Computed values

crystal  space group  theory  result
Mg$_4$Al$_3$  C2/m, No. 12  DFT (r2SCAN)  states at the Fermi level per eV per atom of its element (Al 3p) 0.46
BaPt2SnAs  P21/m  DFT (r2SCAN)  states at the Fermi level per eV per atom of its element (Ba 5d) 0.32; states at the Fermi level per eV per atom of its element (Pt 5d) 0.27; states at the Fermi level per eV per atom of its element (Sn 5s) 0.045; states at the Fermi level per eV per atom of its element (Sn 5p) 0.54; states at the Fermi level per eV per atom of its element (As 4s) 0.053; states at the Fermi level per eV per atom of its element (As 4p) 0.30
La4RhAg  F-43m  DFT (r2SCAN)  states at the Fermi level per eV per atom of its element (La 5d) 1.12; states at the Fermi level per eV per atom of its element (La 4f) 0.097; states at the Fermi level per eV per atom of its element (Rh 4d) 0.23; states at the Fermi level per eV per atom of its element (Ag 4d) 0.064
La$_5$Cu$_4$P$_4$O$_4$Cl$_2$  I4/mmm, No. 139  DFT (r2SCAN)  states at the Fermi level per eV per atom of its element (La 5d) 0.080; states at the Fermi level per eV per atom of its element (La 4f) 0.049; states at the Fermi level per eV per atom of its element (Cu 3d) 0.23; states at the Fermi level per eV per atom of its element (P 3p) 0.52; states at the Fermi level per eV per atom of its element (O 2p) 0.024; states at the Fermi level per eV per atom of its element (Cl 3p) 0.002